Calculated properties

We ran SevenNet-l3i5 (machine-learned potential) on tetragonal V2Cu5Ni in P-4m2 and found that its volume is 12.3 Å3/atom.

We ran DFT-r2SCAN on a (001)-oriented cubic Mn4GeS8 surface in F-43m (9.3 Å thick layer) and found that its work function Φ is 5.22 eV.

We ran N12 on tetragonal K3VO8 in I-42m and found that its calculated largest E_g near the Fermi energy is 1.797 eV and its calculated HOMO-LUMO energy gap ΔE_HL is 1.069 eV.

We ran r2SCAN+D3(BJ) on ZrPt2Se5Te in Cm and found that its calculated minimum direct band gap is 0.629 eV.

We ran PET-MAD-S 1.6 (machine-learned potential) on orthorhombic CuSbSF2 in Cmcm and found that its ΔH_f is -1.34 eV per atom.

We ran DFT-PBEsol on a neutral In vacancy (next to 4 Ag, 4 In and 4 Sn) in AgIn2Sn2 in I4mm (25-atom cell, from the pure elements) and found that its ΔE_f is 0.33 eV.

We ran DFT-r2SCAN on Cd at the Sn position (Cd(Sn)) in tetragonal RhSn2 in I4/mcm (substituted fraction x = 1/16) and found that its N(E) within ~0.4 eV of E_F is 0.386 states/eV per atom.

When a (100)-oriented tetragonal Ta4AlSi surface in I422 (12.4 Å thick layer) is calculated with DFT-r2SCAN, the work function Φ is 3.78 eV.

We ran DFT-HSE06 on a neutral Nb vacancy defect (Vac(Nb)) in orthorhombic Sr2LaNbN4 in Pmn2_1 (32-atom supercell) and found that its mean outward relaxation of the nearest neighbours around the defect is 0.385 Å and its maximum atomic displacement in the host lattice is 0.684 Å.

We ran DFT (LDA) on Co at the Sb position (Co(Sb)) (site 1 of 3) in trigonal SbTe in P-3m1 (substituted fraction x = 1/18) (remark: doubtful) and found that its net spin magnetization integrated over the cell is 0.201 μB and its maximum spin magnetic moment on a single atom is 0.121 μB.

When rhombohedral SrPdNiZn in R3m is calculated with DFT-PBEsol, the second-order elastic constant C13 is 22.33 GPa, the second-order elastic constant C33 is 92.94 GPa, the second-order elastic constant C44 is 14.63 GPa, the ν_H is 0.289, the polycrystalline longitudinal sound velocity is 3.926 km/s and the isotropic aggregate V_S is 2.139 km/s.

We ran optB88-vdW on monoclinic TiNb2Si3Ge3 in C2 and found that its N(E) within ~0.4 eV of E_F is 0.309 states/eV per atom.